Calculated properties

| crystal | symmetry | case | functional | cleaving energy [J/m^2] |
|---|---|---|---|---|
| 1T-HfSe2 | P-3m1 | sheet, 3 layers | LDA | 0.3 |